Simulation summary

- indium nitride (0001)A/cesium oxide (0001) interface: r²SCAN+rVV10 with HSE06 band edges valence band discontinuity ΔE_v (positive if higher in InN) -1.05 eV, conduction band discontinuity ΔE_c (positive if higher in InN) -2.63 eV
- niobium pentoxide (100)/Ca₃Ti₂O₇(110) interface: r²SCAN+rVV10 with HSE06 band edges valence band discontinuity ΔE_v (positive if higher in Nb₂O₅) -0.184 eV, conduction band discontinuity ΔE_c (positive if higher in Nb₂O₅) -0.110 eV
- Fm-3m Mg2Ge(110) on I-42d CuInS2(110): r²SCAN+rVV10 with HSE06 band edges valence band discontinuity ΔE_v (positive if higher in Mg₂Ge) 0.928 eV, conduction band discontinuity ΔE_c (positive if higher in Mg₂Ge) 0.161 eV
- sodium iodide (100)/CdZnTe₂(001) [zincblende (100)] interface: r²SCAN+rVV10 with HSE06 band edges valence band discontinuity ΔE_v (positive if higher in NaI) -1.82 eV, conduction band discontinuity ΔE_c (positive if higher in NaI) 1.12 eV
- SrNiF₆(101̄0)/LaCuO₂(011̄2) interface: r²SCAN+rVV10 with HSE06 band edges valence band discontinuity ΔE_v (positive if higher in SrNiF₆) -2.71 eV, conduction band discontinuity ΔE_c (positive if higher in SrNiF₆) -2.69 eV
- RbLuSe₂(0001)/barium stannate (100) interface: r²SCAN+rVV10 with HSE06 band edges valence band discontinuity ΔE_v (positive if higher in RbLuSe₂) 2.48 eV, conduction band discontinuity ΔE_c (positive if higher in RbLuSe₂) 2.55 eV
- cubic germanium telluride (111)/indium monoselenide (0001) (P6̄m2) interface: r²SCAN+rVV10 with HSE06 band edges valence band discontinuity ΔE_v (positive if higher in GeTe) 1.23 eV, conduction band discontinuity ΔE_c (positive if higher in GeTe) 0.409 eV
- beryllium telluride (110)/lead zirconate (100) interface, lattice match 3: r²SCAN+rVV10 with HSE06 band edges valence band discontinuity ΔE_v (positive if higher in BeTe) 1.18 eV, conduction band discontinuity ΔE_c (positive if higher in BeTe) 0.0316 eV
- I-42d CuPN2(110) on Cc BiScO3(010): r²SCAN+rVV10 with HSE06 band edges valence band discontinuity ΔE_v (positive if higher in CuPN₂) 1.74 eV, conduction band discontinuity ΔE_c (positive if higher in CuPN₂) 1.44 eV
- P-1 Ca2V2O7(101) on Pca21 HfO2(100): r²SCAN+rVV10 with HSE06 band edges valence band discontinuity ΔE_v (positive if higher in Ca₂V₂O₇) 0.610 eV, conduction band discontinuity ΔE_c (positive if higher in Ca₂V₂O₇) -0.921 eV
- R-3 CaSnF6(01-12) on P63/mmc K3Bi(0001): r²SCAN+rVV10 with HSE06 band edges valence band discontinuity ΔE_v (positive if higher in CaSnF₆) -7.62 eV, conduction band discontinuity ΔE_c (positive if higher in CaSnF₆) 0.176 eV
- P-43m Cu3NbSe4(110) on Fd-3m Co3O4(110): r²SCAN+rVV10 with HSE06 band edges valence band discontinuity ΔE_v (positive if higher in Cu₃NbSe₄) 1.18 eV, conduction band discontinuity ΔE_c (positive if higher in Cu₃NbSe₄) 0.123 eV
- Fm-3m PbS(100) on F-43m NdPdBi(100): r²SCAN+rVV10 with HSE06 band edges (remark: 4f levels left out) valence band discontinuity ΔE_v (positive if higher in PbS) -0.991 eV, conduction band discontinuity ΔE_c (positive if higher in PbS) -0.761 eV
- cadmium telluride (100)/lanthanum fluorosulfide (001) interface: r²SCAN+rVV10 with HSE06 band edges valence band discontinuity ΔE_v (positive if higher in CdTe) 2.04 eV, conduction band discontinuity ΔE_c (positive if higher in CdTe) 0.974 eV
- 6H SiC(0001)B on I41/amd CaCrO4(110): r²SCAN+rVV10 with HSE06 band edges valence band discontinuity ΔE_v (positive if higher in SiC) 2.45 eV, conduction band discontinuity ΔE_c (positive if higher in SiC) 1.81 eV
- cadmium telluride (110)/cadmium fluoride (110) interface, lattice match 2: r²SCAN+rVV10 with HSE06 band edges valence band discontinuity ΔE_v (positive if higher in CdTe) 4.65 eV, conduction band discontinuity ΔE_c (positive if higher in CdTe) 0.720 eV
- Rb₂HgO₂(001)/HfGeTe₄(010) interface: r²SCAN+rVV10 with HSE06 band edges valence band discontinuity ΔE_v (positive if higher in Rb₂HgO₂) -0.141 eV, conduction band discontinuity ΔE_c (positive if higher in Rb₂HgO₂) 2.60 eV
- I-43m Ca4Al6O13(100) on P42/mnm TiO2(100): r²SCAN+rVV10 with HSE06 band edges valence band discontinuity ΔE_v (positive if higher in Ca₄Al₆O₁₃) 0.687 eV, conduction band discontinuity ΔE_c (positive if higher in Ca₄Al₆O₁₃) 2.91 eV
- sodium iodide (110)/cubic hafnium oxide (110) interface, lattice match 2: r²SCAN+rVV10 with HSE06 band edges valence band discontinuity ΔE_v (positive if higher in NaI) 1.29 eV, conduction band discontinuity ΔE_c (positive if higher in NaI) 0.325 eV
- bismuth metasilicate (100)/zinc germanium phosphide (100) interface: r²SCAN+rVV10 with HSE06 band edges valence band discontinuity ΔE_v (positive if higher in Bi₂SiO₅) -2.86 eV, conduction band discontinuity ΔE_c (positive if higher in Bi₂SiO₅) -0.989 eV
- cadmium chloride (0001)/aluminum tetraoxycarbide (110) interface: r²SCAN+rVV10 with HSE06 band edges valence band discontinuity ΔE_v (positive if higher in CdCl₂) -1.80 eV, conduction band discontinuity ΔE_c (positive if higher in CdCl₂) -2.15 eV
- aluminum phosphate (0001)/hexagonal molybdenum ditelluride (0001) interface: r²SCAN+rVV10 with HSE06 band edges valence band discontinuity ΔE_v (positive if higher in AlPO₄) -3.08 eV, conduction band discontinuity ΔE_c (positive if higher in AlPO₄) 3.55 eV
- LiRhO₂(101̄4)/copper gallium diselenide (101) interface: r²SCAN+rVV10 with HSE06 band edges valence band discontinuity ΔE_v (positive if higher in LiRhO₂) -0.619 eV, conduction band discontinuity ΔE_c (positive if higher in LiRhO₂) 1.40 eV
- rubidium iodide (100)/rubidium auride (110) interface, lattice match 2: r²SCAN+rVV10 with HSE06 band edges valence band discontinuity ΔE_v (positive if higher in RbI) -2.78 eV, conduction band discontinuity ΔE_c (positive if higher in RbI) 1.64 eV
- sodium hydride (100)/germanium(111) interface: r²SCAN+rVV10 with HSE06 band edges valence band discontinuity ΔE_v (positive if higher in NaH) -2.37 eV, conduction band discontinuity ΔE_c (positive if higher in NaH) 1.86 eV
- cubic cadmium sulfide (110)/antimony selenide (100) interface, lattice match 2: r²SCAN+rVV10 with HSE06 band edges valence band discontinuity ΔE_v (positive if higher in CdS) -0.738 eV, conduction band discontinuity ΔE_c (positive if higher in CdS) 0.0313 eV [observed: the interface of CdS with Sb2Se3: conduction band offset 0.01 eV (Sb2Se3's edge is the higher, film, from valence band offset and separately derived band gaps, HAXPES Kraut method)]
- triclinic HZO(001) [baddeleyite (001)]/yttrium tantalate (001) interface: r²SCAN+rVV10 with HSE06 band edges valence band discontinuity ΔE_v (positive if higher in HfZrO₄) 0.405 eV, conduction band discontinuity ΔE_c (positive if higher in HfZrO₄) 0.141 eV
- P42/mnm GeO2(100) on P4/nmm LaOBr(001): r²SCAN+rVV10 with HSE06 band edges valence band discontinuity ΔE_v (positive if higher in GeO₂) -1.71 eV, conduction band discontinuity ΔE_c (positive if higher in GeO₂) -2.99 eV
- rubidium auride (110)/hexagonal molybdenum disulfide (0001) interface: r²SCAN+rVV10 with HSE06 band edges valence band discontinuity ΔE_v (positive if higher in RbAu) 1.53 eV, conduction band discontinuity ΔE_c (positive if higher in RbAu) 0.262 eV
- Ba₂PCl(0001)/bismuth trifluoride (101) interface: r²SCAN+rVV10 with HSE06 band edges valence band discontinuity ΔE_v (positive if higher in Ba₂PCl) 5.26 eV
- MgBe₂N₂(101̄1)/nickel oxide (100) interface: r²SCAN+rVV10 with HSE06 band edges valence band discontinuity ΔE_v (positive if higher in MgBe₂N₂) 0.980 eV, conduction band discontinuity ΔE_c (positive if higher in MgBe₂N₂) 1.78 eV
- LiC(011)/In₄Sn₃O₁₂(001) interface, lattice match 2: r²SCAN+rVV10 with HSE06 band edges valence band discontinuity ΔE_v (positive if higher in LiC) 0.587 eV, conduction band discontinuity ΔE_c (positive if higher in LiC) 2.45 eV